Simulation summary

LaZnSi (P-6m2) was studied in DFT-PBEsol, where its lattice constant a equals 4.178 Å, its c lattice constant equals 4.320 Å, its ρ_calc equals 5.908 g/cm³ and its average nearest-neighbour interatomic distance equals 2.688 Å. Within DFT-PBEsol, orthorhombic Ni2RhSc3Ge3 (Amm2) (+4.5% [001]/[010] shear strain) is found to have a DOS near EF (about ±0.2 eV) of 0.503 states/eV per atom, an E_strain of 7.734 meV/atom and a tangential stress of 3.556 GPa. Within DFT-r2SCAN, KSrAs (P4/nmm) is found to have a strong-absorption edge at α = 10 × 10⁴ cm⁻¹ of 2.295 eV, a reflectance at 589 nm of 25.43 %, an index of refraction n for 589 nm light of 3.000, a 589 nm extinction coefficient of 0.303, an index of refraction n for 193 nm light of 0.744 and a 193 nm extinction coefficient of 1.104. monoclinic Pb3S2Te (C2/m) (C2/m ordering) was studied in DFT-PBEsol, where its volume equals 28.2 Å^3/atom. Within DFT-r2SCAN, monoclinic Y2C3N6 (C2/m) (+2% axial strain in the [010] direction) is found to have an E_strain of 1.469 meV/atom and a uniaxial stress (tension positive) of 2.071 GPa. cubic ReSTe (F-43m) (+3% (111) biaxial strain) was studied in DFT-HSE06 (remark: doubtful: the gap is so narrow that the bands may be crossed or inverted), where its calculated band gap equals 0.12 eV. Within GLLB-SC, cubic TiZnF6 (Fm-3m) is found to have a calculated band gap of 7.43 eV. orthorhombic ordered Mg0.4Hg0.4Zn0.2Se (Imm2) was studied in DFT-PBEsol, where its effective mass of electrons equals 0.07 m0. rhombohedral Ag3K2FrSb2 (R-3m) (in the FrRb2Ag3Sb2 lattice) was studied in PET-MAD-S 1.6 (machine-learned potential), where its compression modulus equals 15 GPa. monoclinic Nb2Ge3 (C2/m) was studied in N12, where its DOS near EF (about ±0.2 eV) equals 0.336 states/eV per atom. Within MS-B86bl, trigonal Te (P3_121) (+1.8% [11-20]/[1-100] shear strain) (remark: doubtful: the gap is so narrow that the bands may be crossed or inverted) is found to have a calculated band gap of 0.14 eV. As measured, unstrained Te (hexagonal, P3121) has a band gap of 0.34 eV. triclinic ordered Sn1.5Ge1.5Cl8 (P1) was studied in r2SCAN+rVV10, where its calculated minimum vertical band gap equals 1.892 eV. CrTa4NbB6 (P2/m) (on the lattice of CrTa4NbC6) was studied in HISS, where its calculated band gap equals 0.00 eV. trigonal RuSr2BaSb2O6 (P3m1) (+3% (0001) biaxial strain) was studied in DFT-r2SCAN, where its calculated band gap equals 0.00 eV. PtCu3 (Pm-3m) was studied in TM (remark: doubtful), where its average Fermi velocity equals 5.069 10⁵ m/s. hexagonal GaMn4C2As (P-6m2) (in the ferromagnetic phase) was studied in DFT-PBEsol, where its volume equals 10.8 Å^3/atom.